PBE0-D3(BJ) on r²SCAN+rVV10 geometries gives the reaction Si-H + H2O → Si-OH + H2 of one molecule with one Si-H bond in a-SiCN:H (39 at.% H, Si$_{36}$N$_{22}$C$_{28}$H$_{54}$) (at one 1.49 Å bond picked for a low transition state, with the attacked Si bonded to 1 H, 2 N and 1 C, and the leaving H to 1 Si) (remark: the glass is a bond-switching model) a calculated zone-center band gap of the bare supercell before adding the molecule of 5.49 eV, a calculated Γ-point band gap of the supercell in the pre-reaction complex of 5.42 eV, a calculated Γ-point band gap of the cell at the transition state of 4.61 eV and a calculated Γ-point band gap of the product supercell of 5.57 eV.